DFT results

compound, space group, method, average volume per atom [Å3/atom]
Y2TbTl3Te6, C2/m, r2SCAN+rVV10, 34